gaseous MgPh2⁻, doublet, anion of: diphenylmagnesium | ωB97X-D3(BJ) | central atom–ligand distance d(Mg–C) 2.164 Å | C–Mg–C angle 114 deg